NiHfSi2 (P4/mmm, tetragonal), at the lattice parameters of TiNiSi2 by r2SCAN -> magnetic moment per atom 0.00 μB per atom
MnGeS2 (C2/m, monoclinic), -1% biaxial strain parallel to (001) by WC -> magnetic moment per atom 0.00 μB per atom